With r²SCAN+rVV10, we obtain for a (10$\bar{1}$)-oriented surface of zinc bis(trifluoromethylsulfonyl)imide (ZnC$_4$N$_2$S$_4$O$_8$F$_{12}$) in P2$_1$/c (top layer F (out of OF), then F (out of NF), C, F, O, SF, O, N (out of NF), CF, O (out of OF), F, O, S, Zn, S, O, F, OF, CF, NF, C, O, F, SF, O, O, SF, F, O, C, NF, CF, OF and F) a surface energy of 0.12 J/m2.
With r²SCAN, we obtain for a (110)-oriented surface of L21 Ru$_2$CrGe (top layer Ru$_2$CrGe, then Ru$_2$CrGe) a surface energy of 2.41 J/m2.
Calculations on a (10$\bar{1}$0)-oriented surface of YbPdPb in P$\bar{6}$2m (top layer a half-occupied layer of YbPdPb, then Pb) with r²SCAN yield a surface energy of 0.96 J/m2.
Calculations on a (011)-oriented surface of BaSrTa$_2$O$_7$ in Immm (top layer a half-occupied layer of Sr, then 2 O) with r²SCAN yield a surface energy of 1.13 J/m2.
With r²SCAN+rVV10, we obtain for the (101) surface of RbBaPS4 in Pnma (ending in Rb over 2 S) a surface energy of 0.33 J/m2.
With r²SCAN+rVV10, we obtain for the (010) surface of Ca2Zn2Bi3 in C2/m (ending in Ca2Zn2Bi3 over Ca2Zn2Bi3) a surface energy of 0.70 J/m2.
With r²SCAN, we obtain for a (010)-oriented surface of scandium tantalate (ScTaO$_4$) in Pnc2 (top layer O, then O and ScTa) a surface energy of 1.85 J/m2.
With r²SCAN, we obtain for a (010)-oriented surface of Sc$_2$FeSi$_2$ in C2/m (top layer Sc$_2$FeSi$_2$, then Sc$_2$FeSi$_2$) a surface energy of 1.96 J/m2.
Calculations on a (001)-oriented surface of AgCu$_2$SbSe$_4$ in I$\bar{4}$2m (top layer a half-occupied layer of Cu, then 2 Se) with r²SCAN yield a surface energy of 0.29 J/m2.
Calculations on a (210)-oriented surface of rock salt lead(II) selenide (top layer PbSe, then PbSe) with r²SCAN+rVV10 yield a surface energy of 0.46 J/m2.
Calculations on a (001)-oriented surface of La$_4$ZnGa$_3$ in I4/mmm (top layer a half-occupied layer of ZnGa, then 2 La) with r²SCAN yield a surface energy of 1.08 J/m2.
With r²SCAN, we obtain for a (010)-oriented surface of dichromium carbide (Cr$_2$C) in Pnnm (top layer Cr, then C) a surface energy of 2.59 J/m2.
Calculations on a (001)-oriented surface of Cr$_2$XeF$_{10}$ in P$\bar{1}$ (top layer F, then CrF, F, F, Xe and F) with r²SCAN+U+rVV10 yield a surface energy of 0.27 J/m2.
With r²SCAN, we obtain for a (001)-oriented surface of ErRuSi in Pnma (top layer Er, then Si) a surface energy of 1.76 J/m2.
With r²SCAN, we obtain for the (100) surface of Mg3Sn2O7 in Cmc21 (ending in O over Mg) a surface energy of 1.33 J/m2.
With r²SCAN, we obtain for a (010)-oriented surface of SrIn in Fdd2 (top layer Sr, then Sr and 2 In) a surface energy of 0.42 J/m2.